First-principles data

## tetragonal-phase WSi2(110) / TiN(111) (Ti-terminated) coincidence interface containing interstitial C, Γ = 1/0.71 atoms/nm², 4:9 interface supercell, twisted by 0.2°, TiN lattice strained 1.2% and 0.4%
DFT (PBEsol) results
remark: not checked against measurements; an idealized interface, with no sites tried inside the TiN
ground-state-site segregation energy from an interstitial site in bulk WSi2 (negative if energetically favourable): -3.60 eV

## am-SiO2 with a surface OH concentration of 4.1 per nm², O atom (in a molecule with no bond to the surface; bonded to C and Si; one of 4 alike) of intact adsorbed Si(OEt)4, adsorbate coverage of 0.69 per nm²
PBEsol ΔSCF on r2SCAN+rVV10 geometries results
remark: not checked against measurements; one small patch, and a learned potential made the glass; the surface is metastable, as it has a lower form
O 1s core-level shift relative to O bonded to C and Si in gas-phase TEOS: 0.32 eV

## am-HfO2 with a surface OH concentration of 6.7 per nm², surface O atom (bonded to H and Hf, and to Ga of the adsorbate; donating an H bond to O; 1.3 Å below the adsorbate-free surface's top heavy atom) beside intact adsorbed GaMe3, adsorbate coverage of 0.84 per nm²
HSE06 ΔSCF on r2SCAN+rVV10 geometries results
remark: its lab check passed, but had no case like this; one small patch, and a learned potential made the glass
binding energy Eb of the oxygen 1s level with respect to the vacuum level of the surface without adsorbates (calibrated to one measured line): 535.55 eV
O 1s binding energy shift relative to the substrate peak: 1.20 eV

## chlorine incorporated in place of oxygen in an amorphous In-Ga-O network (In-to-Ga ratio of 3 to 1)
r2SCAN meta-GGA results
remark: a learned potential made the glass; not checked against measurements
site-to-site standard deviation of the oxygen vacancy filling energy (from ½Cl2, charge +2 → +1, EF at the conduction band minimum): 0.47 eV

## Si0.5Ge0.5(100)-(2×1), with one H on each dimer atom versus amorphous SiO2 with 4.1 OH per nm², initial uptake of Mo(CO)6 with no inhibitor, precursor at 10 Pa
transition-state theory on r2SCAN+rVV10 (no better than guessing on published processes) results
remark: this method missed its lab check on sticking probabilities; first steps on ideal surfaces, not a film's selectivity; one patch of a glass that a learned potential made; the slab has a lower form; this approach missed its lab check on selectivity
log10 of the uptake rate on H-terminated SiGe over that on SiO2 (150 °C): -5.5
log10 of the uptake rate on H-terminated SiGe over that on SiO2 (250 °C): -4.2
log10 of the uptake rate on H-terminated SiGe over that on SiO2 (350 °C): -3.3

## low-density non-crystalline InGaZnO4 (mass density 5.24 g/cm³), Zn atom (neighbours O at 1.97, 1.99, 2.02 and 2.09 Å; nearest metal Ga at 2.92 Å; 3.9 Å from the defect) at an O vacancy (charge +1; the missing O was bonded to 1 In, 1 Ga and 1 Zn; nearest metals Ga at 1.6 Å, Zn at 2.4 Å, In at 3.3 Å, Zn at 3.3 Å and Zn at 3.4 Å)
LAK on r2SCAN geometries results
remark: a learned potential made the glass; this form is never the stable one in HSE06
l = 0 component of the spin population in the atom's PAW augmentation sphere: 0.003 electrons
atomic p spin population (PAW sphere): 0.000 electrons
d spin density integrated over the atom's PAW sphere: 0.003 electrons

## chlorine-terminated silicon (111) with one Si-Cl bond per top-layer atom, etch step (*Si)3SiCl + HF(g) → (*Si)3SiF + HCl(g) (HF replacing Cl), supercell cross-section 1.15 nm²
HSE06-D3(BJ)//r2SCAN+rVV10 results
remark: its k-points omit Γ, so the gap may be too wide
slab LUMO energy vs. vacuum after reaction, with any gas-phase product removed: -4.66 eV

## the gas-phase dissociation Ta(NtBu)(NH2) → Ta(NH2) + NtBu
PBE0-D3(BJ)//ωB97X-D3(BJ) results
remark: not checked against measurements
bond cleavage energy at 0 K: 5.80 eV